We ran PBEsol on a substitutional chromium impurity at the iron site in MnFe2Pt2Ni5 (space group C2/m, no. 12) (1 of 6 replaced) (remark: doubtful) and found that its DOS near E_F (about ±0.4 eV) is 1.041 states/eV per atom, its spin polarization ratio near the Fermi energy is -27.24 %, its total spin moment m_s of the cell is 31.04 Bohr magnetons and its maximum site-projected spin moment is 3.086 Bohr magnetons.
When a slab cut parallel to the (110) plane of Fe2Ge (ca. 11 Å thick, outermost iron exchanged for cobalt) is calculated with PBEsol, the net magnetization is 1.3 Bohr magnetons per atom.